Simulation summary

1. zinc-blende AlAs(110) surface, 4.0 Å thick layer: GGA-PBEsol calculated band gap 1.85 eV [observed: bulk AlAs (F-43m): band gap 2.16 eV (298 K)]